{"compound": "amorphous In-Ga-Zn oxide (In:Ga:Zn = 2:1:1)", "system": "O atom (bonded to 2 In, 1 Ga and 1 Zn; 3.00 Å from the defect) at interstitial H (charge -1; as a hydroxyl; nearest metals Zn at 2.5 Å, Zn at 2.6 Å, Ga at 2.7 Å, In at 2.8 Å and Ga at 3.0 Å)", "method": "DFT-r2SCAN", "remark": "such values missed their lab check; a learned potential made the glass; the structure isn't a minimum in HSE06; metals trap two of the electrons, and in HSE06 such forms are almost never as stable as charge +1; includes a lasting rearrangement of the glass", "quadrupole coupling C_Q of ¹⁷O [MHz]": 1.57, "field-gradient asymmetry η": 0.83}
{"compound": "fcc Ag", "system": "Sn_Ag", "method": "RPBE", "remark": "the same calculation in PBEsol missed its lab check", "relaxation volume [Å³]": 5.6, "slope of the formation energy with tensile biaxial strain in the (111) plane [meV/%]": -30, "slope of the formation energy with tensile strain under uniaxial stress along [100] [meV/%]": -4}
{"compound": "amorphous multicomponent oxide with In, Ga and Zn cations in a mole ratio of 3:1:1", "system": "In atom (bonded to 5 O and 1 H; to 6 O without the defect; 2.17 Å from the defect) at an O vacancy holding one H (charge +1; as H on metal; the missing O was bonded to 2 In, 1 Ga and 1 Zn; nearest metals Ga at 1.9 Å, In at 2.4 Å, In at 2.5 Å, Zn at 2.6 Å and In at 3.4 Å)", "method": "DFT-r2SCAN", "remark": "not checked against measurements; a learned potential made the glass; without the cell's charged background, about 0.2 eV higher per unit of positive charge; with the core hole its sign may differ", "initial-state In 1s binding-energy shift (relative to its element's mean in the defect-free film) [eV]": 0.13, "initial-state In 1s binding-energy shift (relative to the same atom without the defect) [eV]": 0.48}
{"compound": "monoclinic HfO₂", "system": "Ni_Hf, most stable geometry for each charge state", "method": "DFT-r2SCAN", "remark": "the supercell may bias an open shell's anisotropy; not checked against measurements", "lowest principal value of the elastic dipole (positive if it expands the crystal) (charge -2, Fermi level at the valence band top) [eV]": -4.4, "middle principal value of the elastic dipole (positive if it expands the crystal) (charge -2, Fermi level at the valence band top) [eV]": 1.0, "highest principal value of the elastic dipole (positive if it expands the crystal) (charge -2, Fermi level at the valence band top) [eV]": 8.0}
{"compound": "the aqueous cleavage of the Si-O bond of Si(NH2)3-OSiH3 (a cluster model of silicon oxynitride) by H3PO4", "system": "3 further explicit waters, etchant at 1 mol/L, associative path", "method": "ωB97M-V/C-PCM//B3LYP-D4", "remark": "this method missed its lab check", "Gibbs energy of the reactant complex relative to the separated reactants (25 °C) [kJ/mol]": -5.6, "Gibbs energy of the first transition state relative to the separated reactants (Si-O forms, 25 °C) [kJ/mol]": 10.7, "Gibbs energy of the first intermediate relative to the separated reactants (adduct, 25 °C) [kJ/mol]": -22.4, "Gibbs energy of the second intermediate relative to the separated reactants (adduct, 25 °C) [kJ/mol]": 23.1, "Gibbs energy of the third transition state relative to the separated reactants (Si-O breaks, 25 °C) [kJ/mol]": 29.7, "Gibbs energy of the product complex relative to the separated reactants (25 °C) [kJ/mol]": -0.8}
{"compound": "Cr_i (intralayer) in free-standing monolayer 2H-MoTe₂", "method": "DFT-HSE06", "remark": "such values missed their lab check", "transition level above valence band (+2/+1) [eV]": -0.48, "transition level below conduction band (+2/+1) [eV]": 2.05, "transition level relative to the vacuum level (+2/+1) [eV]": -5.69, "transition level above valence band (+1/0) [eV]": 0.42, "transition level below conduction band (+1/0) [eV]": 1.15, "transition level relative to the vacuum level (+1/0) [eV]": -4.80}
{"compound": "amorphous Al2O3 with 7.2 F per nm²", "system": "N atom (bonded to 2 C and Si, and to Al of the surface) of intact adsorbed SiH(NMe2)3, coverage 0.90 per nm²", "method": "HSE06 ΔSCF on r2SCAN+rVV10 geometries", "remark": "not checked against measurements; one small patch, and a learned potential made the glass; the surface is metastable, as it has a lower form", "core-level N 1s binding-energy shift (relative to N bonded to 2 C and Si in gaseous SiH(NMe2)3) [eV]": 2.31}
{"compound": "gaseous SeOF4", "system": "name: tetrafluorooxoselenium", "method": "PBE0-D3(BJ)//ωB97X-D3(BJ)", "remark": "this method's mean absolute error is over its lab check's limit", "adiabatic electron affinity [eV]": 3.81}
{"compound": "clean anatase TiO₂(101)", "system": "surface Ti atom (bonded to 5 O, and to F of the adsorbate; 0.7 Å below the adsorbate-free surface's top heavy atom; one of 2 alike) beside reacted MoF6 (split into F5Mo (on O and Ti) and F (on Ti)), surface concentration Γ = 0.86 nm⁻²", "method": "HSE06 ΔSCF on r2SCAN+rVV10 geometries", "remark": "its lab check passed, but had no case like this; other products may be lower; less sure for a transition metal in a compound", "core-level Ti 2p3/2 binding-energy shift (relative to the substrate's own line) [eV]": -0.07}
{"compound": "the gas-phase dissociative ionization e⁻ + MoCpCl(CO) → MoCl(CO)⁺ + Cp + 2 e⁻", "method": "r2SCAN-D4//ωB97X-D3(BJ)", "remark": "not checked against measurements", "thermochemical threshold energy at 0 K [eV]": 11.84}
{"compound": "amorphous SiO2 with 4.1 OH per nm²", "system": "MoCl5 adsorbed on a full inhibitor layer of tris(dimethylamino)(methyl)silane (bound by SiMe(NMe2)3 + H* → SiC5H15N2* + C2H7N; 1.4 per nm²), 1.45 nm² cell", "method": "transition-state theory on rev-vdW-DF2//r2SCAN+rVV10", "remark": "not checked against measurements; one patch of a glass that a learned potential made; the adsorbed precursor is ionized, so this holds only at about one per cell; the slab has a lower form; with estimated vibrations", "Arrhenius activation energy of molecular desorption (400 °C) [eV]": 0.57, "log10 of the rate constant of molecular desorption in s⁻¹ (250 °C)": 11.1, "log10 of the rate constant of molecular desorption in s⁻¹ (400 °C)": 12.3, "log10 of the rate constant of molecular desorption in s⁻¹ (550 °C)": 13.1}
{"compound": "CH₂CHCH* → CH₂CHC* + H* on Ru(0001)", "method": "rev-vdW-DF2", "remark": "this method missed its lab check", "activation barrier from the adsorbed reactant [eV]": 0.23}